Computed values

* monoclinic vanadium sesquioxide: r2SCAN+U volumetric mass density 4.91 g/cm3, decomposition energy ΔEd (compound minus competing phases) -47 meV atom⁻¹; vs observed: V2O3 (R-3c): density 4.84 g/cm³
* tetragonal TlCsSe₂ [I4/mcm, tetragonal]: r2SCAN volumetric mass density 5.90 g/cm3, cohesive energy 2.78 eV/atom
* cubic CrTa [Pm3̄m, cubic]: r2SCAN volumetric mass density 12.99 g/cm3, cohesive energy 5.64 eV/atom, electronic density of states at the Fermi level N(EF) 0.817 per eV per atom
* PbSnTe2 [R-3m]: rev-vdW-DF2 volumetric mass density 7.20 g/cm3, decomposition energy ΔEd (compound minus competing phases) 5 meV atom⁻¹